O6PbSnSr2 in No. 14 by HSE06 => volume per atom 13.9 Å3/atom
CuK2S4V in No. 70, arsenic replacing sulfur, substitution level 1/16 by r2SCAN+rVV10 => substitution energy E_sub 2.44 eV
Ti2AlO5 in Cmcm, (001) surface, 19.3 Å film by BLYP+U => electronic density of states near the Fermi level (within about 0.2 eV) 0.447 states/eV per atom
AsGaIn4Sb4 in No. 44 by BEEF-vdW (remark: doubtful: it includes the strain energy of another functional's geometry) => heat of formation -0.11 eV atom⁻¹
C3Hf2V in No. 164, germanium replacing carbon (next to 3 Hf and 3 V), substitution level 1/12 by HSEsol => electronic density of states near the Fermi level (within about 0.4 eV) 0.236 states/eV per atom
Sr3HfFe2O9 in P-3m1, neutral Fe vacancy, 45-atom cell by PBE0 => total spin magnetic moment of the cell 16 μB, maximum local spin moment 3.180 μB
chalcopyrite CuInSe2, sulfur replacing selenium, substitution level 1/16 by HISS => theoretical maximum gap around the Fermi energy 1.214 eV, theoretical HOMO-LUMO energy gap ΔEHL 1.214 eV; vs observed: undoped CuInSe2 (chalcopyrite, I-42d): band gap = 1.02 eV (approximate)
GaAl7Sb8 in Cm, neutral O interstitial, 32-atom cell by r2SCAN => greatest distance moved by any host atom 0.740 Å
MgZn2O3 in Amm2, Mn substituting for Zn (site 3 of 4), 1 in 8 by HSE06 => theoretical HOMO-LUMO energy gap ΔEHL 1.552 eV, total spin magnetic moment of the cell 5 μB, maximum local spin moment 4.515 μB
Cu5PdY6 (010) surface in No. 65, film 21.8 angstroms in thickness by r2SCAN+SOC => electronic density of states near the Fermi level (within about 0.2 eV) 0.685 states/eV per atom
Fe5PdPt4 (110) surface in No. 10, film 4.6 angstroms in thickness by HSE06 => theoretical band gap 0.00 eV
HfV2WN2 in P4mm by r2SCAN => heat of formation -0.86 eV atom⁻¹
CaGa2Ni2, slab model of the (100) surface, thickness ≈ 8 Å by r2SCAN => workfunction 3.94 eV
As2Ga5PSb2 (010) surface in No. 8, film 4.1 angstroms in thickness by PBEsol => EA 3.80 eV
CoSrY3 in No. 166, nickel replacing cobalt, substitution level 1/7 by r2SCAN => electronic density of states near the Fermi level (within about 0.4 eV) 1.206 states/eV per atom
Au3Pd4 (110) surface in No. 71, film 11.4 angstroms in thickness by r2SCAN+D3(BJ)-ATM => workfunction 5.36 eV
CdTe3Zn2 in No. 20, neutral zinc vacancy (site 2 of 2), supercell size: 24 atoms, reference: pure elements by MACE-MPA-0 (machine-learned potential) => formation energy E_f 1.63 eV
Mg2Si (100) surface in No. 129, film 10.3 angstroms in thickness by WC (remark: doubtful: it includes the strain energy of another functional's geometry) => γ_surf 0.87 J m⁻²
α′-Ga2S3 in No. 9, tellurium replacing sulfur (site 2 of 3), substitution level 1/18 by HSE06 => theoretical maximum gap around the Fermi energy 2.136 eV, theoretical HOMO-LUMO energy gap ΔEHL 2.136 eV; vs observed: undoped Ga2S3 (Cc): band gap = 3.2 eV
Ag4CaMg in No. 216 by r2SCAN => electronic density of states near the Fermi level (within about 0.4 eV) 0.450 states/eV per atom
Sc4RuCu in P4/mmm by r2SCAN => volume per atom 20.1 Å3/atom
AlSnTi6 in No. 164 by PET-OMAD-S (machine-learned potential) => heat of formation -0.31 eV atom⁻¹
LaCrF6 in Fm-3m, neutral Cu interstitial, 32-atom cell by r2SCAN (remark: doubtful: two programs disagree under PBEsol) => total spin magnetic moment of the cell 13 μB
B4P2AsSb in Cm by HSE06 => theoretical band gap 1.31 eV